DFT results

1. SnTi$_2$ (P6$_3$/mmc), Au at the Sn position (Au$_{\mathrm{Sn}}$), on 1 of 12 sublattice sites: rMS-RPBEl density of states within about 0.4 eV of the Fermi level 0.937 states/eV per atom
2. Al$_6$MoNb (C2/m), Ta at the Nb position (Ta$_{\mathrm{Nb}}$), on 1 of 4 sublattice sites: HSE density of states within about 0.4 eV of the Fermi level 0.146 states/eV per atom, spin polarisation near the Fermi level 13.23 %, net spin moment of the cell 2.727 μB, largest spin moment on one atom 0.594 μB
3. IrAu8 (I4/mmm), Cu substituting for Au (next to 11 Au and 1 Ir), 4.17% Cu: vdW-DF-cx density of states within about 0.4 eV of the Fermi level 0.563 states/eV per atom
4. NiAgCu2 (P4/mmm), Au substituting for Ni, 1 in 8: GGA-PBEsol density of states within about 0.4 eV of the Fermi level 0.639 states/eV per atom